Relaxed structures from a DFT study of Si on P's site at the Al core of the 30° Shockley partial in AlP (F-43m)

They can include metastable forms and reference structures, such as a clean host or a free molecule. Learned potentials proposed many of the starting structures, and made any amorphous part.

The defect in the dipole's cell (Al288P287Si, charge -1), relaxed in r2SCAN:
576
Lattice="20.7067 -18.9869 0.9243 19.6401 18.9869 -0.847 0 0 15.4947" pbc="T T T"
P 12.067 9.077 -0.359
Al 27.741 9.868 -0.309
P 16.6 5.921 -0.198
P 23.321 5.913 -0.171
Al 18.843 6.703 -0.168
Al 25.552 6.699 -0.227
P 18.815 9.074 -0.182
P 25.517 9.072 -0.23
Al 14.319 9.866 -0.245
Al 21.053 9.859 -0.178
P 14.345 12.239 -0.221
Al 16.592 13.03 -0.15
Al 23.284 13.018 -0.175
P 21.162 2.753 -0.089
Al 23.397 3.539 -0.116
Al 16.67 3.555 -0.133
P 21.053 12.231 -0.145
P 16.658 15.402 -0.066
P 23.307 15.39 -0.102
Al 14.695 0.401 0.038
Al 21.284 0.383 0.028
Al 18.906 16.207 -0.044
P 12.532 -0.446 0.127
Al 25.957 -2.754 0.213
Al 12.556 -2.821 0.272
P 28.293 -6.714 0.375
Al 10.359 -6.081 0.447
P 30.564 -3.512 0.389
Al 30.545 -5.883 0.477
P 10.396 -3.754 0.452
P 8.1 -6.761 0.569
Al 5.881 -2.794 0.68
Al 32.818 -2.733 0.794
P 5.933 -0.41 0.814
Al 3.775 0.429 0.919
P 39.814 -0.406 1.023
Al 37.59 0.393 1.083
P 32.997 -0.372 1.164
P 4.088 2.784 1.158
Al 6.363 3.553 1.224
P 6.42 5.924 1.326
Al 33.305 3.606 1.404
P 33.348 5.974 1.448
Al 8.681 6.687 1.501
P 9.254 -0.593 1.612
P 11.03 2.714 1.608
P 31.08 2.912 1.557
P 13.216 5.915 1.65
Al 28.883 6.756 1.591
P 28.868 9.12 1.612
Al 10.945 9.892 1.561
Al 13.271 3.546 1.722
P 26.665 5.943 1.714
Al 15.465 6.705 1.727
P 15.449 9.076 1.703
Al 24.402 9.856 1.714
P 24.395 12.228 1.745
P 17.797 2.759 1.826
P 24.507 2.758 1.831
Al 20.036 3.544 1.836
Al 26.728 3.569 1.767
P 19.965 5.915 1.777
Al 22.203 6.699 1.765
P 22.17 9.071 1.755
Al 17.693 9.865 1.754
P 17.709 12.237 1.787
Al 19.947 13.028 1.803
P 28.981 -0.422 1.888
Al 24.641 0.384 1.941
P 20.002 15.401 1.885
Al 22.237 16.206 1.862
P 15.72 -0.4 2.029
P 22.413 -0.407 1.976
Al 11.359 0.384 1.981
Al 17.944 0.393 1.982
P 18.093 -16.216 2.121
Al 20.323 -15.417 2.085
P 20.327 -3.56 2.105
Al 15.853 -2.77 2.133
Al 22.566 -2.773 2.108
P 20.391 -13.044 2.164
Al 22.631 -12.254 2.173
Al 15.933 -12.241 2.219
P 15.94 -9.871 2.247
P 22.655 -9.882 2.201
Al 18.172 -9.087 2.203
Al 24.9 -9.093 2.244
P 18.151 -6.716 2.188
P 24.892 -6.723 2.217
Al 20.386 -5.929 2.171
P 13.634 -3.572 2.231
P 27.094 -3.56 2.196
Al 29.338 -2.73 2.236
Al 31.048 0.633 2.159
Al 13.675 -5.946 2.268
Al 27.139 -5.925 2.285
Al 9.225 -2.899 2.303
P 29.409 -9.914 2.385
Al 11.467 -9.112 2.374
P 11.454 -6.747 2.408
P 31.673 -6.714 2.441
Al 6.981 -5.98 2.515
Al 33.928 -5.938 2.631
P 6.998 -3.613 2.567
Al 7.244 0.397 2.623
P 33.983 -3.567 2.714
Al 36.248 -2.781 2.803
P 2.752 -0.405 2.866
Al 0.539 0.404 2.92
P 36.464 -0.413 2.995
Al 34.235 0.36 3.085
P 7.544 2.718 3.144
P 34.39 2.755 3.307
Al 32.235 6.74 3.405
Al 9.826 3.462 3.481
Al 30.028 3.67 3.531
P 9.82 5.855 3.466
P 29.989 6.026 3.523
P 12.069 9.073 3.519
Al 12.066 6.689 3.567
Al 25.55 6.72 3.65
P 25.521 9.091 3.645
Al 14.318 9.869 3.63
Al 27.75 9.884 3.561
P 14.406 2.751 3.697
P 27.848 2.759 3.691
Al 16.657 3.542 3.745
P 16.595 5.912 3.677
P 23.322 5.92 3.702
Al 18.839 6.701 3.707
P 18.816 9.073 3.692
Al 21.055 9.863 3.695
P 14.34 12.244 3.656
P 21.066 12.237 3.728
Al 16.587 13.03 3.727
Al 23.3 13.031 3.698
Al 27.963 0.365 3.847
P 21.16 2.757 3.783
Al 23.389 3.547 3.757
P 16.645 15.402 3.815
P 23.357 15.409 3.769
Al 18.89 16.205 3.832
P 19.081 -0.405 3.914
P 25.733 -0.405 3.913
Al 14.538 0.391 3.932
Al 21.301 0.388 3.899
P 21.434 -16.209 4.016
Al 23.679 -15.411 4.027
Al 19.206 -2.772 4.034
P 12.277 -0.41 4.047
Al 16.969 -15.427 4.07
P 17.038 -13.047 4.142
P 23.752 -13.04 4.113
Al 19.269 -12.254 4.107
P 19.289 -9.879 4.137
Al 21.527 -9.089 4.135
P 21.512 -6.718 4.117
Al 17.033 -5.934 4.127
Al 23.757 -5.931 4.141
P 16.979 -3.565 4.065
P 23.7 -3.563 4.068
Al 25.944 -2.764 4.102
Al 26.002 -12.253 4.177
P 26.036 -9.877 4.194
Al 14.825 -9.095 4.195
P 14.806 -6.727 4.188
P 28.3 -6.699 4.248
P 30.574 -3.464 4.244
Al 12.492 -2.776 4.151
P 12.6 -9.887 4.28
Al 28.288 -9.084 4.297
Al 10.305 -5.92 4.328
Al 30.548 -5.86 4.338
P 10.257 -3.511 4.341
P 8.093 -6.734 4.441
Al 5.957 -2.79 4.549
P 6.229 -0.414 4.64
Al 32.865 -2.752 4.656
Al 3.963 0.397 4.764
Al 31.129 0.643 4.753
P 39.752 -0.406 4.903
Al 37.533 0.397 4.967
P 4.122 2.766 5.022
P 33.201 -0.43 5.061
Al 6.383 3.544 5.08
P 6.43 5.919 5.187
Al 33.335 3.617 5.272
P 33.358 5.982 5.326
P 31.128 2.903 5.446
Al 8.686 6.69 5.367
Al 10.944 9.902 5.429
P 10.985 2.683 5.508
P 13.205 5.894 5.527
Al 28.876 6.766 5.473
P 28.864 9.126 5.485
Al 13.247 3.519 5.606
Al 26.725 3.556 5.613
P 26.665 5.933 5.575
Al 15.457 6.695 5.6
Al 22.201 6.7 5.639
P 15.447 9.069 5.575
P 22.167 9.071 5.629
Al 17.692 9.86 5.626
Al 24.399 9.857 5.591
P 24.389 12.226 5.625
P 17.8 2.759 5.697
P 24.501 2.759 5.699
Al 20.037 3.546 5.71
P 19.965 5.915 5.65
P 17.711 12.233 5.658
Al 19.95 13.028 5.672
P 20.008 15.402 5.747
Al 22.242 16.211 5.72
P 15.735 -0.407 5.839
P 29.194 -0.35 5.768
Al 17.952 0.393 5.825
Al 24.621 0.387 5.83
P 22.4 -0.408 5.856
P 18.079 -16.214 5.994
Al 20.312 -15.414 5.959
P 20.388 -13.041 6.037
Al 22.627 -12.244 6.047
Al 20.387 -5.929 6.049
P 20.326 -3.56 5.986
Al 15.853 -2.775 5.989
Al 22.563 -2.773 5.989
Al 15.941 -12.236 6.094
P 15.943 -9.866 6.126
P 22.657 -9.872 6.075
Al 18.174 -9.084 6.08
Al 24.904 -9.083 6.121
P 18.151 -6.714 6.068
P 24.903 -6.71 6.092
Al 13.678 -5.952 6.124
P 13.635 -3.581 6.062
P 27.124 -3.533 6.07
Al 29.374 -2.691 6.117
Al 11.236 0.373 6.066
Al 11.467 -9.117 6.215
P 11.456 -6.753 6.212
Al 27.152 -5.906 6.162
P 29.411 -9.91 6.255
P 31.667 -6.697 6.307
Al 6.976 -5.99 6.402
Al 9.196 -2.893 6.404
Al 33.925 -5.934 6.514
P 6.975 -3.628 6.481
P 33.974 -3.563 6.61
Al 36.238 -2.774 6.687
P 2.778 -0.397 6.667
Al 0.558 0.405 6.745
Al 7.119 0.419 6.713
P 36.439 -0.404 6.906
Al 34.215 0.411 7.025
P 7.505 2.754 7.041
P 9.206 -0.584 7.084
P 34.398 2.786 7.194
P 9.812 5.869 7.34
Al 32.23 6.754 7.279
Al 9.802 3.482 7.369
Al 30.008 3.637 7.382
P 29.994 6.004 7.387
Al 12.063 6.693 7.437
P 12.069 9.075 7.384
Al 27.74 9.87 7.438
Al 25.549 6.703 7.52
P 25.516 9.075 7.516
Al 14.32 9.866 7.502
P 14.347 12.239 7.526
P 14.43 2.755 7.568
P 27.822 2.787 7.552
Al 23.391 3.543 7.634
Al 16.669 3.555 7.616
P 16.6 5.921 7.551
P 23.318 5.915 7.576
Al 18.843 6.704 7.581
P 18.814 9.074 7.567
Al 21.052 9.86 7.571
P 21.053 12.232 7.604
Al 16.594 13.03 7.597
Al 23.283 13.02 7.574
P 23.307 15.392 7.647
Al 28.005 0.418 7.654
P 21.158 2.755 7.658
P 16.661 15.401 7.682
Al 18.908 16.207 7.702
P 19.046 -0.401 7.792
P 25.774 -0.391 7.756
Al 14.694 0.401 7.787
Al 21.275 0.385 7.776
P 21.441 -16.209 7.879
Al 23.687 -15.413 7.886
P 16.961 -3.558 7.941
P 23.713 -3.555 7.941
Al 19.192 -2.769 7.909
P 12.531 -0.446 7.875
Al 16.98 -15.418 7.952
P 17.043 -13.04 8.018
P 23.755 -13.041 7.977
Al 26.007 -12.262 8.044
Al 19.274 -12.249 7.983
P 19.295 -9.876 8.011
Al 21.532 -9.086 8.01
P 21.52 -6.715 7.99
Al 17.022 -5.929 8.002
Al 23.763 -5.924 8.016
Al 12.556 -2.821 8.02
Al 25.959 -2.751 7.976
P 26.037 -9.884 8.066
Al 14.815 -9.088 8.07
P 14.79 -6.716 8.065
P 28.298 -6.702 8.123
P 30.561 -3.469 8.126
P 12.581 -9.861 8.154
Al 28.287 -9.086 8.17
Al 10.359 -6.081 8.194
Al 30.545 -5.86 8.214
P 10.396 -3.754 8.199
P 8.099 -6.759 8.316
Al 5.881 -2.793 8.429
Al 32.833 -2.718 8.541
P 5.933 -0.41 8.562
Al 3.775 0.429 8.666
P 39.821 -0.405 8.764
Al 37.6 0.395 8.824
P 33.02 -0.364 8.906
P 4.088 2.785 8.905
Al 6.362 3.554 8.97
P 6.42 5.924 9.072
Al 33.311 3.615 9.153
P 33.352 5.981 9.196
Al 8.681 6.688 9.247
P 31.087 2.928 9.301
Al 28.882 6.76 9.341
Al 10.945 9.893 9.299
P 9.254 -0.594 9.36
P 11.03 2.713 9.356
P 13.216 5.915 9.397
P 26.668 5.935 9.448
P 28.867 9.123 9.358
Al 13.271 3.546 9.47
Al 26.736 3.558 9.511
P 19.965 5.915 9.525
Al 15.464 6.706 9.475
Al 22.203 6.7 9.514
P 15.448 9.077 9.451
P 22.17 9.072 9.503
Al 17.693 9.865 9.502
Al 24.402 9.857 9.463
P 17.708 12.238 9.536
P 24.395 12.228 9.493
P 29.019 -0.401 9.599
P 17.796 2.759 9.574
P 24.51 2.758 9.572
Al 20.036 3.545 9.585
Al 19.946 13.029 9.551
P 20.001 15.402 9.633
Al 22.235 16.207 9.611
P 22.414 -0.405 9.711
Al 11.359 0.384 9.729
Al 17.944 0.394 9.731
Al 24.644 0.385 9.688
Al 20.325 -15.415 9.832
P 15.72 -0.4 9.777
P 18.097 -16.214 9.866
P 20.394 -13.042 9.91
Al 22.633 -12.252 9.92
P 22.658 -9.879 9.948
P 18.152 -6.714 9.935
Al 20.388 -5.927 9.919
P 20.33 -3.559 9.852
P 27.105 -3.549 9.949
Al 15.852 -2.769 9.881
Al 22.569 -2.77 9.86
Al 31.087 0.654 9.923
Al 15.937 -12.237 9.967
P 15.942 -9.867 9.994
Al 18.174 -9.085 9.95
Al 24.903 -9.089 9.993
P 24.897 -6.718 9.966
Al 13.675 -5.945 10.015
Al 27.145 -5.916 10.04
P 13.634 -3.572 9.978
Al 29.348 -2.709 10.006
P 29.41 -9.913 10.13
Al 11.467 -9.111 10.122
Al 9.224 -2.899 10.051
P 11.454 -6.746 10.154
P 31.674 -6.713 10.171
Al 6.981 -5.98 10.264
P 6.998 -3.613 10.315
Al 33.927 -5.934 10.376
Al 7.243 0.396 10.371
P 33.984 -3.564 10.461
Al 36.248 -2.777 10.549
P 2.751 -0.404 10.614
P 36.484 -0.411 10.732
Al 0.536 0.404 10.668
Al 34.258 0.368 10.828
P 7.544 2.717 10.892
P 34.395 2.762 11.054
Al 9.825 3.463 11.228
P 9.819 5.855 11.212
Al 32.236 6.744 11.154
Al 30.026 3.674 11.278
P 29.99 6.032 11.269
Al 12.065 6.691 11.313
P 12.067 9.075 11.262
Al 27.751 9.882 11.31
P 14.406 2.752 11.445
P 27.847 2.764 11.424
P 16.595 5.913 11.425
P 23.326 5.918 11.448
Al 25.556 6.711 11.393
P 18.816 9.073 11.44
P 25.524 9.085 11.389
Al 14.316 9.871 11.377
Al 21.055 9.862 11.444
P 14.336 12.246 11.402
Al 23.299 13.03 11.446
P 21.164 2.756 11.529
Al 16.658 3.542 11.493
Al 23.396 3.543 11.505
Al 18.84 6.701 11.456
P 21.065 12.238 11.476
Al 16.583 13.033 11.474
P 23.357 15.409 11.518
P 25.731 -0.4 11.638
Al 21.308 0.387 11.643
Al 27.986 0.356 11.606
P 16.64 15.405 11.564
Al 18.886 16.206 11.58
P 19.086 -0.404 11.66
Al 14.539 0.392 11.681
P 21.433 -16.21 11.764
Al 16.972 -15.424 11.816
Al 23.678 -15.413 11.774
P 16.981 -3.564 11.812
P 23.706 -3.562 11.815
Al 19.207 -2.771 11.781
P 12.278 -0.41 11.795
P 17.042 -13.043 11.889
P 23.751 -13.042 11.86
Al 19.272 -12.252 11.854
Al 26.001 -12.255 11.924
P 19.29 -9.877 11.884
P 26.034 -9.881 11.941
Al 14.826 -9.093 11.943
Al 21.528 -9.089 11.882
P 14.807 -6.724 11.935
P 21.513 -6.718 11.863
Al 17.034 -5.933 11.874
Al 23.757 -5.929 11.89
Al 12.492 -2.776 11.899
Al 25.955 -2.754 11.861
P 12.602 -9.883 12.027
Al 28.286 -9.086 12.043
P 28.3 -6.705 11.996
P 30.582 -3.496 11.985
Al 10.306 -5.921 12.076
Al 30.554 -5.871 12.076
P 10.257 -3.511 12.088
P 8.093 -6.736 12.189
Al 5.956 -2.791 12.297
Al 32.856 -2.748 12.403
P 6.228 -0.414 12.388
Al 3.961 0.396 12.513
Al 31.167 0.645 12.516
P 39.75 -0.406 12.653
Al 37.529 0.395 12.718
P 33.25 -0.435 12.787
P 4.12 2.765 12.77
Al 6.382 3.542 12.827
P 6.428 5.917 12.934
Al 33.338 3.634 13.016
P 33.368 5.996 13.074
Al 8.684 6.688 13.114
P 31.144 2.925 13.181
Al 28.879 6.762 13.223
P 28.866 9.124 13.234
Al 10.943 9.899 13.176
P 10.985 2.683 13.256
P 13.204 5.897 13.275
P 26.667 5.931 13.321
Al 15.456 6.696 13.347
P 15.444 9.07 13.322
Al 24.402 9.852 13.337
P 17.803 2.759 13.444
P 24.506 2.756 13.444
Al 13.247 3.521 13.354
Al 26.734 3.551 13.357
P 19.968 5.914 13.397
Al 22.205 6.697 13.385
P 22.169 9.069 13.376
Al 17.69 9.861 13.373
P 17.709 12.234 13.405
P 24.391 12.222 13.372
Al 19.948 13.028 13.419
Si 29.242 -0.357 13.548
Al 20.041 3.543 13.456
P 20.006 15.402 13.495
Al 22.24 16.211 13.468
P 15.739 -0.406 13.587
P 22.406 -0.407 13.601
Al 17.957 0.392 13.572
Al 24.634 0.381 13.568
P 18.077 -16.216 13.742
Al 20.309 -15.417 13.708
P 20.327 -3.559 13.732
Al 15.854 -2.775 13.737
Al 22.566 -2.773 13.733
P 20.385 -13.044 13.785
Al 22.623 -12.25 13.795
Al 15.948 -12.228 13.842
P 22.651 -9.88 13.822
Al 18.177 -9.081 13.827
P 18.152 -6.712 13.815
P 24.89 -6.728 13.839
Al 20.388 -5.928 13.796
P 13.636 -3.581 13.809
P 27.114 -3.567 13.818
Al 11.236 0.374 13.814
P 15.947 -9.86 13.874
Al 24.897 -9.095 13.867
Al 13.679 -5.951 13.872
Al 27.136 -5.923 13.908
Al 29.373 -2.715 13.869
P 29.41 -9.914 14.002
Al 11.467 -9.117 13.963
P 11.456 -6.753 13.959
P 31.665 -6.706 14.055
Al 6.976 -5.991 14.15
P 6.975 -3.629 14.229
Al 9.196 -2.894 14.152
Al 33.919 -5.934 14.262
P 33.967 -3.564 14.358
Al 36.229 -2.772 14.436
P 2.774 -0.397 14.417
Al 0.553 0.403 14.496
Al 7.119 0.418 14.46
P 36.433 -0.403 14.661
P 9.206 -0.584 14.83
Al 34.203 0.408 14.769
P 7.505 2.753 14.788
P 34.394 2.785 14.939
Al 32.228 6.752 15.025
Al 9.801 3.482 15.116
Al 30.002 3.617 15.119
P 9.811 5.869 15.088
P 29.996 5.992 15.136
Al 12.062 6.695 15.187
P 14.431 2.756 15.315
P 27.805 2.808 15.32
Al 27.985 0.429 15.4
P 19.052 -0.401 15.54
P 25.754 -0.394 15.517
P 21.438 -16.211 15.628
Al 23.685 -15.415 15.634
Al 16.976 -15.421 15.7
P 23.753 -13.045 15.725
Al 19.272 -12.252 15.731
P 21.516 -6.718 15.738
Al 17.023 -5.929 15.749
P 16.962 -3.557 15.688
P 23.709 -3.56 15.687
Al 19.193 -2.769 15.655
P 17.043 -13.042 15.766
Al 26.005 -12.266 15.792
P 19.293 -9.878 15.759
P 26.033 -9.89 15.813
Al 14.815 -9.088 15.817
Al 21.529 -9.089 15.757
P 14.79 -6.716 15.813
Al 23.759 -5.928 15.76
P 12.581 -9.862 15.902
Al 28.284 -9.094 15.918
